Calculations on the cadmium zinc tin oxide CdZnSnO4 in Pmma, no. 51 with DFT (PBEsol) yield a VRH shear modulus G of 50.16 GPa, a VRH-averaged elastic modulus E of 135.0 GPa, a polycrystalline Poisson's ratio ν (Hill average) of 0.346, a polycrystalline longitudinal sound velocity of 5.666 km s⁻¹ and an aggregate shear-wave velocity VS of 2.749 km s⁻¹.

Calculations on Cd3Zn2S3Se2 in R3m, no. 160 with PET-OMat-S (machine-learned potential) yield a VRH shear modulus G of 19.86 GPa, a VRH-averaged elastic modulus E of 52.88 GPa, a stiffness matrix element C11 of 78.63 GPa, a stiffness matrix element C12 of 36.15 GPa, a stiffness matrix element C13 of 35.32 GPa and a stiffness matrix element C33 of 102.3 GPa.

With MACE-MPA-0 (machine-learned potential), we obtain for In4N2AsSb in P3m1, no. 156 a VRH shear modulus G of 12.63 GPa, a VRH-averaged elastic modulus E of 35.31 GPa, a stiffness matrix element C11 of 71.67 GPa, a stiffness matrix element C12 of 40.75 GPa, a stiffness matrix element C13 of 53.30 GPa and a stiffness matrix element C33 of 97.02 GPa.

With MACE-MPA-0 (machine-learned potential), we obtain for intermetallic GdYIn2Al4 in P4/mmm, no. 123 a VRH shear modulus G of 44.26 GPa, a VRH-averaged elastic modulus E of 107.6 GPa, a stiffness matrix element C11 of 109.1 GPa, a stiffness matrix element C12 of 40.52 GPa, a stiffness matrix element C13 of 39.12 GPa and a stiffness matrix element C33 of 112.2 GPa.

With PET-OMAD-S (machine-learned potential), we obtain for Sc2TeSe in P4/mmm a VRH shear modulus G of 37.52 GPa, a VRH-averaged elastic modulus E of 97.33 GPa, a stiffness matrix element C11 of 128.1 GPa, a stiffness matrix element C12 of 89.59 GPa, a stiffness matrix element C13 of 21.49 GPa and a stiffness matrix element C33 of 198.5 GPa.

Calculations on Al2CuS3I in Cm, no. 8 with PET-OMat-S (machine-learned potential) yield a VRH shear modulus G of 25.49 GPa, a VRH-averaged elastic modulus E of 64.58 GPa, a polycrystalline Poisson's ratio ν (Hill average) of 0.267, a polycrystalline longitudinal sound velocity of 4.745 km s⁻¹, an aggregate shear-wave velocity VS of 2.676 km s⁻¹ and a Debye temperature derived from elastic moduli of 313.0 K.

With SevenNet-l3i5 (machine-learned potential), we obtain for Cd2In3MnS8 in R-3m a VRH shear modulus G of 15.65 GPa, a VRH-averaged elastic modulus E of 43.33 GPa, a stiffness matrix element C11 of 97.18 GPa, a stiffness matrix element C12 of 51.08 GPa, a stiffness matrix element C13 of 42.56 GPa and a stiffness matrix element C33 of 94.70 GPa.

With MACE-MPA-0 (machine-learned potential), we obtain for In5PAs4 in Imm2, no. 44 a VRH shear modulus G of 22.25 GPa, a VRH-averaged elastic modulus E of 58.94 GPa, a polycrystalline Poisson's ratio ν (Hill average) of 0.325, a Vickers hardness HV from an empirical formula of 3.359 GPa, a polycrystalline longitudinal sound velocity of 4.069 km s⁻¹ and an aggregate shear-wave velocity VS of 2.073 km s⁻¹.

With DFT (r2SCAN), we obtain for intermetallic K2LiBi in Cmcm, no. 63 a VRH shear modulus G of 8.44 GPa, a VRH-averaged elastic modulus E of 21.15 GPa, a polycrystalline Poisson's ratio ν (Hill average) of 0.253, a polycrystalline longitudinal sound velocity of 2.793 km s⁻¹ and an aggregate shear-wave velocity VS of 1.607 km s⁻¹.

With DFT (r2SCAN), we obtain for Hg2GeSiP4 in I-4, no. 82 a VRH shear modulus G of 43.45 GPa, a VRH-averaged elastic modulus E of 110.4 GPa, a stiffness matrix element C11 of 121.1 GPa, a stiffness matrix element C12 of 57.96 GPa and a stiffness matrix element C13 of 62.58 GPa.

With rigid-ion Morse (force field), we obtain for the barium manganese oxide Ba3MnO4 in R-3c, no. 167 (remark: doubtful: it relaxed to a cell whose proportions differ from the given one's by over 8%) a VRH shear modulus G of 28.89 GPa, a VRH-averaged elastic modulus E of 74.13 GPa, a stiffness matrix element C11 of 104.9 GPa, a stiffness matrix element C12 of 40.11 GPa, a stiffness matrix element C13 of 30.92 GPa and a stiffness matrix element C33 of 99.74 GPa.

With DFT (r2SCAN), we obtain for HfNb2N in P4/nmm a VRH shear modulus G of 59.44 GPa, a VRH-averaged elastic modulus E of 162.6 GPa, a stiffness matrix element C11 of 281.9 GPa, a stiffness matrix element C12 of 160.4 GPa, a stiffness matrix element C13 of 161.9 GPa and a stiffness matrix element C33 of 319.1 GPa.